Computed values

Cu2InTe3 (No. 9) by r²SCAN+rVV10 → electrons per atom (filled shells, Cu 3d) 9.8, band centre from the Fermi level (filled shells, Cu 3d) -2.46 eV, electrons per atom (filled shells, In 5s) 1.2, band centre from the Fermi level (filled shells, In 5s) -6.06 eV, electrons per atom (filled shells, In 5p) 1.7, electrons per atom (filled shells, Te 5s) 1.8
Yb4(AsO2)2(AsO3)(AsO4) (No. 1) by r²SCAN → electrons per atom (filled shells, Yb 5d) 1.1, band centre from the Fermi level (filled shells, Yb 5d) -5.41 eV, electrons per atom (filled shells, Yb 4f) 13.4, band centre from the Fermi level (filled shells, Yb 4f) -1.17 eV, electrons per atom (filled shells, As 4s) 1.1, band centre from the Fermi level (filled shells, As 4s) -9.56 eV
Ca7Sn3O2 (No. 65) by r²SCAN → electrons per atom (filled shells, Sn 5s) 1.7, band centre from the Fermi level (filled shells, Sn 5s) -7.07 eV, electrons per atom (filled shells, Sn 5p) 4.1, band centre from the Fermi level (filled shells, Sn 5p) -1.62 eV, electrons per atom (filled shells, O 2p) 5.4, band centre from the Fermi level (filled shells, O 2p) -4.75 eV
KAsS3 (No. 4) by r²SCAN+rVV10 → electrons per atom (filled shells, K 3p) 6.0, band centre from the valence band top (filled shells, K 3p) -13.15 eV, electrons per atom (filled shells, As 4s) 1.7, band centre from the valence band top (filled shells, As 4s) -10.26 eV, electrons per atom (filled shells, As 4p) 2.9, electrons per atom (filled shells, S 3p) 4.5
Mg6PdCu (No. 139) by r²SCAN → electrons per atom (filled shells, Pd 4d) 9.7, band centre from the Fermi level (filled shells, Pd 4d) -3.37 eV, electrons per atom (filled shells, Cu 3d) 9.9, band centre from the Fermi level (filled shells, Cu 3d) -3.16 eV
Mg2CoIr5B2 (No. 127) by r²SCAN → electrons per atom (filled shells, Co 3d) 7.5, band centre from the Fermi level (filled shells, Co 3d) -3.61 eV, electrons per atom (filled shells, Ir 5d) 8.1, band centre from the Fermi level (filled shells, Ir 5d) -3.25 eV, electrons per atom (filled shells, B 2p) 2.7, band centre from the Fermi level (filled shells, B 2p) -5.31 eV
Ba3Al2Ge3 (No. 63) by r²SCAN → electrons per atom (filled shells, Ge 4p) 3.6, band centre from the Fermi level (filled shells, Ge 4p) -2.13 eV
K3CdNi2F9 (P-3m1) by r²SCAN+U → electrons per atom (filled shells, F 2p) 5.8, band centre from the valence band top (filled shells, F 2p) -2.42 eV
KTlBr4 (No. 52) by r²SCAN+rVV10 → electrons per atom (filled shells, K 3p) 6.0, band centre from the valence band top (filled shells, K 3p) -11.71 eV, electrons per atom (filled shells, Tl 6s) 1.1, band centre from the valence band top (filled shells, Tl 6s) -5.59 eV, electrons per atom (filled shells, Tl 6p) 1.4, electrons per atom (filled shells, Br 4p) 5.4
LaHfAuAs3 (P21/m) by r²SCAN → electrons per atom (filled shells, As 4s) 1.6, band centre from the Fermi level (filled shells, As 4s) -10.57 eV, electrons per atom (filled shells, As 4p) 3.7, band centre from the Fermi level (filled shells, As 4p) -2.39 eV
Ni3O2(BO3) (Pbam) by r²SCAN+U → electrons per atom (filled shells, Ni 3d) 8.2, band centre from the Fermi level (filled shells, Ni 3d) -3.21 eV, electrons per atom (filled shells, B 2p) 1.0, band centre from the Fermi level (filled shells, B 2p) -5.76 eV, electrons per atom (filled shells, O 2p) 5.1, band centre from the Fermi level (filled shells, O 2p) -4.01 eV
Sc3RuZn8 (No. 156) by r²SCAN → electrons per atom (filled shells, Sc 3d) 2.2, band centre from the Fermi level (filled shells, Sc 3d) -1.61 eV, electrons per atom (filled shells, Ru 4d) 7.8, band centre from the Fermi level (filled shells, Ru 4d) -1.59 eV, electrons per atom (filled shells, Zn 3d) 9.9, band centre from the Fermi level (filled shells, Zn 3d) -7.48 eV
Cs2LiNiF6 (No. 12) by r²SCAN+U → electrons per atom (filled shells, Cs 5p) 6.0, band centre from the valence band top (filled shells, Cs 5p) -5.44 eV, electrons per atom (filled shells, Ni 3d) 7.9, band centre from the valence band top (filled shells, Ni 3d) -3.29 eV, electrons per atom (filled shells, F 2p) 5.7, band centre from the valence band top (filled shells, F 2p) -2.50 eV
Hf3Pt12Au (No. 123) by r²SCAN → electrons per atom (filled shells, Hf 5d) 2.9, band centre from the Fermi level (filled shells, Hf 5d) -3.92 eV, electrons per atom (filled shells, Pt 5d) 9.0, band centre from the Fermi level (filled shells, Pt 5d) -3.51 eV, electrons per atom (filled shells, Au 5d) 9.7, band centre from the Fermi level (filled shells, Au 5d) -4.20 eV
Hf10Ga3Sb3 (P-62m) by r²SCAN → electrons per atom (filled shells, Hf 5d) 3.1, band centre from the Fermi level (filled shells, Hf 5d) -2.12 eV, electrons per atom (filled shells, Ga 4s) 1.1, band centre from the Fermi level (filled shells, Ga 4s) -6.87 eV, electrons per atom (filled shells, Ga 4p) 2.6, band centre from the Fermi level (filled shells, Ga 4p) -2.54 eV
Sc4GaTeSe2 (No. 10) by r²SCAN → electrons per atom (filled shells, Te 5s) 1.7, band centre from the Fermi level (filled shells, Te 5s) -12.72 eV, electrons per atom (filled shells, Te 5p) 4.6, band centre from the Fermi level (filled shells, Te 5p) -4.29 eV, electrons per atom (filled shells, Se 4p) 4.8, band centre from the Fermi level (filled shells, Se 4p) -4.76 eV